Simulation summary

| Formula | Space group | Functional | Remark | Formation energy [eV per atom] |
|---|---|---|---|---|
| IrRh3 | I4/mmm, no. 139 | GGA-PBEsol | - | -0.02 |
| AgCo4Sn | F-43m, no. 216 | HSE | doubtful | -0.04 |
| Hg2Sn2As3Sb | C2, no. 5 | HSE | - | -0.05 |
| CaMg2Zn3 | P4/mmm | r²SCAN | - | -0.14 |
| SrMgAg2In2 | P-3m1, no. 164 | HSE | - | -0.30 |
| ZrSbSe | Immm, no. 71 | MACE-MPA-0 (machine-learned potential) | - | -0.92 |
| AuIn3P2Te2 | P-4m2, no. 115 | r2SCAN+D3(BJ) | doubtful: it includes the strain energy of another functional's geometry | -0.29 |
| NbW3 | Immm, no. 71 | mBEEF | - | -0.07 |
| Rb4SeTe | R-3m, no. 166 | r2SCAN+D3(BJ) | - | -1.24 |
| Mg4ZnS3Se2 | Cm, no. 8 | r²SCAN | - | -1.44 |
| Cd2Mg2STe2Se | Amm2, no. 38 | r²SCAN | - | -0.96 |
| AgAuSn2 | P4/mmm, no. 123 | RPA@r2SCAN | - | 0.09 |
| FeSi-type RhSn | - | PET-OMat-S (machine-learned potential) | - | -0.45 |
| ScZrRuZn | F-43m, no. 216 | MACE-MPA-0 (machine-learned potential) | - | -0.44 |
| BaZrN2 | R-3m, no. 166 | GGA-PBEsol | - | -1.28 |
| Cu2TlAlSe4 | I-42m, no. 121 | r²SCAN | - | -0.52 |
| YbWF6 | Fm-3m | r²SCAN | - | -3.03 |
| Hg4ZnS4Se | R3m, no. 160 | HSE | - | -0.38 |
| HfSiSe4 | I41/amd, no. 141 | BEEF-vdW | - | -0.66 |
| Cu3BiS2Te2 | Cmm2, no. 35 | r²SCAN | - | 0.02 |
| HfWS2Te2 | P3m1 | HSE | doubtful: it includes the strain energy of another functional's geometry | -0.68 |
| Y5LaN6 | C2/m, no. 12 | PET-MAD-S 1.6 (machine-learned potential) | - | -1.92 |
| RbScZnBr6 | P312, no. 149 | r2SCAN+rVV10 | - | -1.83 |
| Re3S5Te | Cm | HSE06+D3(BJ) | - | -0.39 |
| MgZnPb2As4 | I-4, no. 82 | GGA-PBEsol | - | -0.04 |
| ScCuIn | P63/mmc, no. 194 | r²SCAN | - | -0.40 |
| Ga2AlBAs4 | R3m, no. 160 | AM05 | doubtful: it includes the strain energy of another functional's geometry | -0.12 |
| Mg2Zn3O5 | R3m, no. 160 | rVV10 | doubtful: it includes the strain energy of another functional's geometry | -2.10 |
| K2LaBiTe4 | P2/m, no. 10 | vdW-DF2 | doubtful: it includes the strain energy of another functional's geometry | -1.13 |
| Be2CuGaSe4 | I-42m, no. 121 | r²SCAN | - | -0.73 |
| A15 Ti3Au | - | LDA | - | -0.45 |
| Fe3Al2Si | P-3m1, no. 164 | GGA-PBEsol | - | -0.49 |